DFT results

Calculations on ordered SnS<sub>0.5</sub>Se<sub>0.5</sub> (Pmm2, no. 25) with PET-MAD-S 1.6 (machine-learned potential) (remark: doubtful: it relaxed to a cell whose proportions differ from the given one's by over 8%) yield a cell volume per atom of 27.5 Å^3/atom.